baddeleyite-type HfO2, complex of a missing oxygen atom and a missing hafnium atom, charge -1, spin 1/2, on the O site with 3 Hf at a mean 2.08 Å, about C1 symmetry, nucleus: O with 4 Hf at 2.14 to 2.26 Å, 2.74 Å from the atom with the most spin by r2SCAN on HSE06 geometries (remark: this charge is never the stable one) → oxygen-17 quadrupole coupling constant (QCC) -0.79 MHz, integrated spin magnetization in the atom's Voronoi volume 0.020 electrons
alpha-quartz SiO2 (P3221), interstitial H next to interstitial H, charge -1, spin 1/2, about C2 symmetry, nucleus: O with 2 Si at 1.60 to 1.63 Å, 2.78 Å from the atom with the most spin, mean of 2 alike by r2SCAN on HSE06 geometries (remark: this charge is never the stable one) → oxygen-17 quadrupole coupling constant (QCC) -5.24 MHz, integrated spin magnetization in the atom's Voronoi volume 0.009 electrons